When zirconium digermanide (ZrGe₂) (Fddd) (elements: metals) is calculated with r²SCAN, the minimum anti-site pair energy is 3.12 eV.
We ran r²SCAN+rVV10 on Ac₃AgS₂(010) (Cmcm) and found that its work function Φ is 1.75 eV.
When La₉GaSe₁₁ (C2) is calculated with r²SCAN+rVV10, the net spin moment is 0.00 μB per atom.
We ran r²SCAN+rVV10 on Eu₂RuH₆ (Fm3̄m) and found that its max. atomic moment is 6.75 Bohr magnetons, its μ_0M is 1.60 T and its energy advantage of parallel spin alignment over the best alternative arrangement is 15 meV per magnetic atom.
When CsCl-type ZrIr is calculated with r²SCAN, the crystallographic density D_x is 13.18 g/cm3, the energy above the convex hull of competing phases is 129 meV per atom, the cohesive energy is 7.25 eV per atom and the density of states at the Fermi level is 0.86 per eV per atom.
When PrMnB4 (Pbam) is calculated with r²SCAN (remark: 4f moments left out), the net spin moment is 0.00 μB per atom.
When the (103) surface of LaTi3TaN5 (Pmmn) is calculated with r²SCAN, the surface energy γ is 1.21 J m-2.
We ran r²SCAN on TiAlSi (Fdd2) and found that its formation energy from the elements is -0.36 eV per atom.
When WPN (P-6m2) is calculated with HSE, the net spin moment is 0.00 μB per atom.
When Zr₂TeI₂ (P6̄2c) (scheme: MBD-FI, parts: layers) is calculated with HSE06+MBD-FI, the E_exf (HSE06+MBD-FI) is 16.1 meV Å⁻².
When CuBe5O6 (P42/mmc) is calculated with r²SCAN+U, the net spin moment is 0.00 μB per atom.
When Cs₃Y₂I₉ (R3̄c) is calculated with r²SCAN, the rigidity modulus is 3 GPa and the Young's modulus is 8 GPa.